With HSE06 hybrid DFT, we obtain for O-vacancy defect near the interface of an amorphous La2O3 film on amorphous SiO2 (1.5 Å into the amorphous La2O3 from interface 2, at a site bonded to 4 La) (remark: one site in one model; the glass itself may hold the carrier; a lower electronic state wasn't relaxed; the defect moves or rebonds away from this site; not converged with the cell's size; this method missed its lab check) a trap energy ET − EV for the 0/-1 transition, with respect to the a-La2O3 valence band of 3.94 eV, a separation between the amorphous La2O3 conduction-band edge and the 0/-1 trap level, EC − Et of 0.78 eV, a trap energy ET − EV for the 0/-1 transition, with respect to the a-SiO2 valence band of 6.08 eV and a separation between the amorphous SiO2 conduction-band edge and the 0/-1 trap level, EC − Et of 1.39 eV.

With TASK, we obtain for O-vacancy defect near the interface of an amorphous La2O3 film on amorphous HfO2 (4.3 Å into the amorphous HfO2 from interface 1, at a site bonded to 3 Hf) (remark: one site in one model; a nearby site is lower; a lower state of another sort isn't counted; includes a wider rearrangement of the stack; a lower structure may be missing; the same calculation in HSE06 missed its lab check) a trap energy ET − EV for the +2/+1 transition, with respect to the a-La2O3 valence band of 1.51 eV.